DFT results

With RPBE-D3(0) on r²SCAN+rVV10 geometries, we obtain for one H2 molecule on free-standing graphene with a divacancy whose 4 rim atoms each carry one H (remark: r2SCAN+rVV10 missed its lab check on the few such cases measured; one such state, which may not be the lowest) a ΔE for dissociative chemisorption from the free gas of 0.238 eV.